Simulation summary

[HSE06 under pressure (with r2SCAN's cells and pressures)] CaSe [P63/mmc]: HSE06 minimum direct gap deformation potential dE_g^dir/d ln V = 1.50 eV
[HSE06 under pressure (with r2SCAN+rVV10's cells and pressures)] cubic AgCl6Rb2Rh [Fm-3m]: HSE06 minimum direct gap deformation potential dE_g^dir/d ln V = -0.24 eV
[HSE06 under pressure (with r2SCAN's cells and pressures)] scheelite-type silver pertechnetate: HSE06 minimum direct gap deformation potential dE_g^dir/d ln V = 4.94 eV
[HSE06 under pressure (with r2SCAN+rVV10's cells and pressures)] orthorhombic CdCs4Se4Sr [I222]: HSE06 minimum direct gap deformation potential dE_g^dir/d ln V = -3.21 eV
[HSE06 under pressure (with r2SCAN+rVV10's cells and pressures)] tetragonal Au2S2Sr [I4_1/amd]: HSE06 minimum direct gap deformation potential dE_g^dir/d ln V = 5.24 eV
[HSE06 under pressure (with r2SCAN's cells and pressures)] tetragonal F6TlV [P4_2/mcm]: HSE06 minimum direct gap deformation potential dE_g^dir/d ln V = 7.21 eV
[HSE06 under pressure (with r2SCAN's cells and pressures)] CsLiThSe3 [Cmcm]: HSE06 minimum direct gap deformation potential dE_g^dir/d ln V = 1.07 eV
[HSE06 under pressure (with r2SCAN's cells and pressures)] trigonal sodium dithionate [P321]: HSE06 minimum direct gap deformation potential dE_g^dir/d ln V = -2.91 eV